binary-encounter-Bethe (BEB) theory on G0W0 levels//ωB97X-D3(BJ) run on gaseous Ta(NH2)4, name: tetraamidotantalum (remark: not checked against measurements) finished: electron-impact total ionization cross section (TICS) at 50 eV = 17.8 Å², electron-impact total ionization cross section (TICS) at 70 eV = 18.5 Å², electron-impact total ionization cross section (TICS) at 100 eV = 17.9 Å², electron-impact total ionization cross section (TICS) at 200 eV = 14.1 Å², electron-impact total ionization cross section (TICS) at 500 eV = 8.27 Å², electron-impact total ionization cross section (TICS) at 1000 eV = 5.01 Å²
ωB97X-D3(BJ) run on post-reaction complex for the gas-phase ligand metathesis In(C2H5)Cl2 + Zn(C2H5)2 → In(C2H5)2Cl + Zn(C2H5)Cl, 2S+1 = 1 finished: Zn–Cl distance (bond formed in the reaction) = 2.31 Å, Mayer bond order (MBO) of the Zn–Cl bond created during the reaction = 0.61
r2SCAN meta-GGA run on amorphous 2:3:1 indium-gallium-zinc oxide, O atom (bonded to 3 Ga; to 1 In and 3 Ga without the defect; 3.18 Å from the defect) at an O vacancy (charge +2; the missing O was bonded to 1 In and 2 Ga; nearest metals Ga at 2.3 Å, Ga at 2.4 Å, In at 2.6 Å, Zn at 2.8 Å and Ga at 3.1 Å) (remark: such values missed their lab check; a learned potential made the glass; includes a lasting rearrangement of the glass) finished: electric quadrupole coupling constant C_Q of the O-17 nucleus = 4.07 MHz, η (EFG) = 0.11
HSE06 on r²SCAN geometries run on non-crystalline Ga-Zn oxide of metal composition Ga:Zn = 5:1, O atom (neighbours Ga at 1.83 Å (which has 4 O), Ga at 1.88 Å (4 O), Ga at 1.90 Å (4 O); 3.55 Å from the defect) at an O vacancy with one H 3.9 Å away (charge +1; as H on metal; the missing O was bonded to 3 Ga; the metals nearest to the vacant site are Ga at 1.8 Å, Ga at 2.1 Å, Ga at 2.4 Å, Ga at 2.9 Å and Ga at 3.2 Å) (remark: such values missed their lab check; a learned potential made the glass) finished: electric quadrupole coupling constant C_Q of the O-17 nucleus = 5.71 MHz, η (EFG) = 0.03
ωB97M-V//ωB97X-D3(BJ) (ωB97X-V for some structures) run on the gas-phase reaction Ru(C6H6) + Si(OH)4 → RuH(OSi(OH)3)(C6H6), second reactant: a molecular model of a silanol, in a model with no Si-H; surface modeled: silica (remark: not checked against measurements; the new group bends back onto the metal, which a surface may not allow) finished: enthalpy change from reactants to products at 298 K = -179.7 kJ/mol, reaction Gibbs energy ΔrG at 100 °C and 1 bar = -108.6 kJ/mol, reaction Gibbs energy ΔrG at 200 °C and 1 bar = -88.6 kJ/mol, reaction Gibbs energy ΔrG at 300 °C and 1 bar = -68.5 kJ/mol, reaction Gibbs energy ΔrG at 400 °C and 1 bar = -48.4 kJ/mol
LAK on r²SCAN geometries run on Ga2O3 in the amorphous phase, O atom (bonded to 3 Ga; 3.71 Å from the defect) at an O vacancy holding two H (charge +2; as one H on metal and a hydroxyl; the missing O was bonded to 3 Ga; nearest metals Ga at 1.9 Å, Ga at 2.3 Å, Ga at 2.5 Å, Ga at 2.7 Å and Ga at 2.9 Å) (remark: such values missed their lab check; a learned potential made the glass; the sign means little, as η is near 1) finished: electric quadrupole coupling constant C_Q of the O-17 nucleus = -4.19 MHz
r2SCAN meta-GGA run on amorphous In-Ga oxide (In:Ga = 1:2), In atom (with a share of the trapped electrons; neighbours O at 2.15, 2.23, 2.25 and 2.31 Å; nearest metal Ga at 2.74 Å; 1.59 Å from the defect) at an O vacancy (charge 0; the missing O was bonded to 1 In and 2 Ga; nearest metals In at 1.6 Å, Ga at 1.7 Å, Ga at 2.4 Å, Ga at 3.2 Å and Ga at 3.7 Å) (remark: such values missed their lab check, which had only other elements; a learned potential made the glass) finished: ¹¹⁵In quadrupolar coupling constant C_Q = 234 MHz, η (EFG) = 0.42
r²SCAN ΔSCF on r²SCAN+rVV10 geometries run on clean MgO(100) surface, surface Mg atom (bonded to 4 O, and to F of the adsorbate; 0.1 Å below the adsorbate-free surface's top heavy atom) beside reacted hexafluorobutadiene (split into C4F5 (on Mg and O) and F (on Mg)), θ = 0.71 nm⁻² (remark: its lab check passed, but had no case like this; other products may be lower) finished: ΔBE(Mg 2p3/2) vs. the substrate peak = 1.19 eV, initial-state contribution to the Mg 2p3/2 core-level shift relative to the substrate peak = 0.91 eV, final-state component of the Mg 2p3/2 CLS (referenced to the substrate line) = 0.28 eV
r²SCAN-D4//ωB97X-D3(BJ) (ωB97X-V for some structures) run on formation of RuH(C6H6)(PH2) from Ru(C6H6) and PH3 by gas-phase oxidative addition (remark: the same calculation in ωB97M-V missed its lab check on activation energies) finished: enthalpy barrier at 298 K with respect to the free reactants on the singlet potential energy surface = -136.0 kJ/mol
r²SCAN ΔSCF on r²SCAN+rVV10 geometries run on hydroxyl-covered monoclinic HfO2(001) with a bridging OH density of 7.6 × 10¹⁴ cm⁻², C atom (in C11H24HfN3; bonded to 3 H and N; C-N 1.46 Å; one of 4 alike) of reacted HfCp(NMe2)3 (turned into C11H24HfN3 (with H from the slab, on Hf and O)), θ = 0.95 nm⁻² (remark: not checked against measurements; other products may be lower) finished: shift in C 1s core-electron binding energy (CEBE) from C coordinated to 3 H and one N in an isolated HfCp(NMe2)3 molecule = 0.25 eV, C 1s BE shift (initial-state only, vs. C bound to 3 H and N in CpHf(NMe2)3 gas) = 1.29 eV, final-state contribution to the C 1s core-level shift relative to C bonded to 3 H and N in gas-phase HfCp(NMe2)3 = -1.04 eV
r2SCAN meta-GGA run on Pd at the coincidence interface of Cu(111) with C-terminated 3C-SiC(-1-1-1), one solute atom per 0.72 nm², matched at 13:9 surface cells, rotated by 13.9°, SiC strained by -1.4% and -1.4% (remark: not checked against measurements; an idealized interface, with no sites tried inside the SiC) finished: free-surface segregation energy of a substitutional solute in copper, segregated to the Cu fracture surface (negative if bound) = -0.19 eV
rev-vdW-DF2 run on OH on Si-terminated HfSi(210) (b < c < a setting) (remark: this method missed its lab check) finished: formation energy relative to H2O(g) and H2(g) = -1.27 eV
r²SCAN+rVV10 run on GeSe glass, reaction Ge-Ge + H2S → Ge-SH + H-Ge of one molecule with one Ge-Ge bond, one 2.6 Å bond screened for low saddle-point energy, nearest neighbours 2 Se plus 1 Ge for the attacked Ge and 2 Se plus 2 Ge for the leaving Ge, whose remaining bonds lie 103°, 110° and 127° from this one (remark: a learned potential made the glass; includes a lasting rearrangement of the glass) finished: zero-point energy correction to the pre-reaction complex energy (relative to the free gas and the empty glass) = 0.08 eV
r²SCAN on r²SCAN+rVV10 geometries run on amorphous SiOₓ with x = 1.75 (modelled as Si40O70), reaction Si-O + HBr → Si-Br + H-O of one molecule with one Si-O bond, at one 1.62 Å bond picked as typical, with the attacked Si bonded to 4 O, and the leaving O to 2 Si at an angle of 127° to the bond (remark: the same calculation in r2SCAN+rVV10 missed its lab check on reaction energies; the glass is a bond-switching model; the attacked bond doesn't fully break) finished: net reaction energy E_rxn (reference: molecule in vacuum and empty glass matrix, negative values favorable) = 1.70 eV
ωB97X-D3(BJ) run on gas-phase oxidative addition Ru(Me-amd)2(CO) + SiH2Cl2 → Ru(Me-amd)2(SiH2Cl)Cl(CO), Me-amd: N,N'-dimethylacetamidinate (remark: a species has a lower, rearranged form; the bond is only partly broken in the product) finished: charge on the ruthenium centre in the product by Hirshfeld partitioning = 0.44 e
r²SCAN+rVV10 run on pristine In0.5Ga0.5As(110), etch step *AsH + HF(g) → F (on 1 Ga) + *AsH-H (HF splitting its H-F bond; once the site has reacted with 1 HF), 1.46 nm² surface cell (remark: the alloy is an ordered stand-in; charges from the smooth valence density) finished: net charge of the gas-derived atoms from Bader analysis of the adsorbed product state = -0.88 e
transition-state theory on r²SCAN+rVV10 run on GeO2 glass, reaction Ge-O + HCl → Ge-Cl + H-O of one molecule with one Ge-O bond, for one 1.75 Å Ge–O bond chosen for its low-energy transition state, attacked Ge coordinated by 4 O, leaving O by 2 Ge, Ge–O–Ge angle 128° (remark: not checked against measurements; a learned potential made the glass; other bonds change too; the highest of 2 saddles; rough, as the saddle's unstable mode wasn't resolved; a higher saddle may lie on the way; no tunnelling or back reaction) finished: log10 of the pre-exponential factor in s⁻¹ at 25 °C, including the zero-point contribution = 10.0, log₁₀ k (k in s⁻¹, from the reactant complex, 400 °C) = 7.4, log₁₀ k_eff (effective rate per bond in s⁻¹, equilibrium with 1 bar gas, 400 °C) = 4.4, log10 of the pre-exponential factor in s⁻¹ at 400 °C, including the zero-point contribution = 10.6, log₁₀ k (k in s⁻¹, from the reactant complex, 900 °C) = 9.0, log₁₀ k_eff (effective rate per bond in s⁻¹, equilibrium with 1 bar gas, 900 °C) = 4.7
PBE0-D3(BJ)/SMD//B3LYP-D4 run on Si–O bond cleavage in Si(OH)F2-OSiH3 (a cluster model of SiO2) by OH⁻ in aqueous solution, +1 explicit H2O, [etchant] = 1 M, associative route (remark: this method missed its lab check; with so few waters the separated reactants lie too high, so the etchant seems too reactive) finished: ΔG(separated reactants → reactant complex) at 25 °C = -64.0 kJ/mol, free energy of TS1 with respect to the isolated reactants at 25 °C (Si–O formation with 2 H transfers) = -5.0 kJ/mol, free energy of the adduct intermediate relative to the isolated reactants at 25 °C = -80.5 kJ/mol, free-energy change from the separated reactants to the second transition state (Si–O bond scission accompanied by hydrogen transfer) at 25 °C = -22.6 kJ/mol, Gibbs free energy of the product complex relative to the separated reactants at 25 °C = -69.9 kJ/mol
HSE06 hybrid DFT run on O vacancy with 2 added H atoms near the amorphous La2O3/amorphous SiO2 interface, distance from interface 1 into the amorphous La2O3: 0.5 Å (remark: one site in one model; the passivant doesn't stay bonded at the defect; this method missed its lab check) finished: isotropic Si-29 hyperfine coupling constant of the atom with the largest spin density, charge state +3 = -691.1 MHz
DFT-LDA run on wurtzite GaN with 25% Ca and 12.5% Nb on the cation sublattice, cell and ions relaxed to zero stress, one Ga30Ca12Nb6N48 SQS cell, single ferroelectric domain (remark: the same calculation in r2SCAN+rVV10 missed its lab check; functionals disagree widely) finished: piezoelectric tensor component d33 = 9.4 pm/V, substrate-clamped piezoelectric response d33,f along c = 3.76 pm/V
r2SCAN meta-GGA run on diamond cubic Si (Fd-3m), As on Si's site next to interstitial N, net spin 1 μB at charge +1 and 0 μB at charge 0 (remark: one charge is never the lowest (negative U); one charge would lose its carrier to a band; from an extrapolated curve; such barriers missed their lab check, and real ones can be far lower) finished: nonradiative electron capture barrier in the Marcus approximation, charge state +1 before capture = 0.26 eV, ΔEb for h⁺ capture (Marcus), initial charge state 0 = 0.14 eV
BEEF-vdW on rev-vdW-DF2 geometries run on Pt(111) (clean surface), ordered monolayer of the phosphonic acid C8H19O3P (R-PO(OH)2 → RPO3* + H2, R = octyl), 3.75 molecules/nm², 1 per cell (remark: not checked against measurements) finished: average reaction energy per adsorbate (uncoated surface and gas as reference, negative = favourable) = 0.17 eV, substrate work function before coating = 5.92 eV
binary-encounter-Bethe (BEB) theory on G0W0 levels//ωB97X-D3(BJ) run on gaseous La(SiH3)3, name: tris(silyl)lanthanum (remark: not checked against measurements) finished: maximum of the total ionization cross section σ_ion(E) for electron collisions = 22.3 Å², incident electron energy at maximum ionization cross section = 54 eV
PBE0-D3(BJ)//ωB97X-D3(BJ) run on the reactant complex of the gas-phase protolysis NbH3Cp2 + HCl → NbH2Cp2Cl + H2, singlet (remark: not checked against measurements) finished: H − H(separated reactants) at 298 K = -33.3 kJ/mol